Crystal	Symmetry	System	Functional	Remark	Result
NbO4Ru(100) surface	P-421m	film 7.2 angstroms in thickness	SG4	-	density of states within about 0.2 eV of the Fermi level 0.546 states/eV per atom
Ta2CuAl5	P4/mmm	neutral Cu vacancy, 32-atom cell	GAM	-	density of states within about 0.4 eV of the Fermi level 0.525 states/eV per atom
trirutile O6Ta2V	-	Au atom occupying a Ta lattice site (Au_{Ta}), 1/8 substitution	HSE03	not the ground state; doubtful: the cell isn't fully relaxed	calculated widest gap near the Fermi level 1.170 eV; calculated gap between filled and empty levels 1.170 eV; net spin moment of the cell 8 μB; largest spin moment on one atom 1.658 μB
CHf3N2Nb	I4mm	O atom occupying a C lattice site (O_{C}), 1/5 substitution	r²SCAN	doubtful	substitution energy -2.43 eV
La5Y3Sb8	R-3m	-	r2SCAN+SOC	-	calculated gap between filled and empty levels 0.000 eV
BaS3Sr2	C2/c	-	r²SCAN	-	bulk modulus 49 GPa
InLa2Ni2(100) surface	P4/mbm	film 3.8 angstroms in thickness	MACE-MPA-0 (machine-learned potential)	-	surface energy 0.85 J/m2
AgCu10Pt	I4/mmm	-	r²SCAN	-	bulk modulus 163 GPa
CuN2P	I-42d	Ir atom occupying a Cu lattice site (Ir_{Cu}), 1/10 substitution	r²SCAN	-	lattice constant a 4.491 Å; lattice constant c 7.668 Å; mean distance from the doped site to its 4 nearest neighbours 2.137 Å; change in volume per atom 1.057 %
Hf5Ru4Ni	P4/mmm	(110) surface, 4.5 Å film	HSE06	doubtful	density of states within about 0.2 eV of the Fermi level 0.480 states/eV per atom
Sr3Al2SnGe	Imm2	(100) surface, 4.3 Å film	SevenNet-0 (machine-learned potential)	-	surface energy 0.64 J/m2
Co4Hf5Nb2V	I4/mmm	-	PBEsol	-	density of states within about 0.4 eV of the Fermi level 1.023 states/eV per atom; spin polarisation near the Fermi level 13.96 %; largest spin moment on one atom 1.038 μB
CoNi2Pt3Si6	P4mm	Li atom occupying a Ni lattice site (Li_{Ni}) (site 1 of 2), 1/8 substitution	PBEsol	-	substitution energy 1.57 eV
Cu3NiPt2(100) surface	C2/m	film 11.7 angstroms in thickness	PBEsol	-	calculated band gap 0.00 eV
Hf2PtS4Se2	P3m1	neutral S vacancy (site 4 of 4), 36-atom cell	HSE06+D3(BJ)	doubtful: a hybrid seldom loses a moment, so this one has probably kept a false state from its start	calculated widest gap near the Fermi level 0.691 eV; net spin moment of the cell 0.000 μB; largest spin moment on one atom 0.042 μB
Pd7Ti(100) surface	I4/mmm	film 7.7 angstroms in thickness	HSE06	-	calculated band gap 0.00 eV
C2CaCoFe(100) surface	I-4m2	film 10.2 angstroms in thickness	r2SCAN+rVV10	doubtful: it includes the strain energy of another functional's geometry	surface energy 2.40 J/m2
Hf7TiC8	C2/m	Zr substituting for Hf (site 4 of 4), 1 in 14	r²SCAN	-	lattice constant a 11.30 Å; lattice constant b 6.524 Å; lattice constant c 5.647 Å; mean distance from the doped site to its 6 nearest neighbours 2.319 Å; change in volume per atom 0.303 %
Ca4La	R-3m	(11-20) surface, 7.6 Å film	r2SCAN+SOC	-	work function 2.79 eV
Ag2CrPd9	P4/mmm	Li atom occupying a Pd lattice site (Li_{Pd}) (site 1 of 4), 1/18 substitution	HISS	not the ground state	density of states within about 0.4 eV of the Fermi level 0.345 states/eV per atom; spin polarisation near the Fermi level 21.28 %; net spin moment of the cell 4.937 μB; largest spin moment on one atom 3.685 μB
La5CoAu2	Pbam	(100) surface, 9.0 Å film	vdW-DF-cx	-	work function 1.69 eV
SSe5Zn6	Pmm2	Fe atom occupying a Zn lattice site (Fe_{Zn}) (site 3 of 4), 1/24 substitution	LDA	-	net spin moment of the cell 4 μB; largest spin moment on one atom 3.449 μB
MgOSc2Zr	P4/mmm	-	HSE06	-	density of states within about 0.4 eV of the Fermi level 0.501 states/eV per atom
Ga2Sc5Si	Fmmm	neutral Sc-on-Ga antisite defect (Sc_{Ga}), 32-atom host supercell	r²SCAN	-	density of states within about 0.4 eV of the Fermi level 0.982 states/eV per atom